Simulation summary

Calculations on SrH2 (#225) (temperature: 300, carriers: holes, doping: 19) with r2SCAN yield a clamped-ion permittivity ε_∞ used for AMSET transport calculations of 3.4.
Calculations on LaNi2H4 (P6/mmm) with r2SCAN yield an atomic volume of 10 Å^3/atom.